First-principles data

Formula & Symmetry & Case & Method & Result \\
\hline
Pb2WTiO6 & C2/m & - & r²SCAN+rVV10 & electronic density of states near the Fermi level (within about 0.2 eV) 0.370 states/eV per atom \\
CdPb3Zn4Se8 & P3m1 & on the lattice of CdHg3Zn4Se8 & DFT-PBEsol & me* 0.48 m₀ \\
ordered AlP0.5As0.5 & P1 & - & DFT-r2SCAN & orientationally averaged effective hole mass (harmonic average) 0.314 m₀; E − E(I-42d ordering) 2.547 meV/atom \\
ZnTiO3 & R-3 & - & DFT-r2SCAN & ΔEf -2.66 eV per atom \\